Computed values

GaN (P63mc) at a doping level of 2.7×10²¹ cm⁻³ (6.25% substitution of Ga by Ti), dopants neutral and periodically arranged, cell fixed at undoped r2SCAN, Wyckoff site symmetry m, no SOC; DFT-r2SCAN (remark: not checked against measurements; another form is close in energy, and other methods may prefer it; dopant states pin the Fermi level, so the carrier count is an estimate); average energy of the lowest minority-spin Ti d-like level in the conduction band referenced to the VBM 4.10 eV; onset of the lowest minority-spin Ti d-derived states in the conduction band above the VBM 3.88 eV; E_top(lowest minority-spin Ti d, CB) − E_VBM 4.25 eV; fractional occupation of the lowest minority-spin Ti d level in the CB 0.0 %; share on Ti of the lowest minority-spin Ti d level in the conduction band 76 %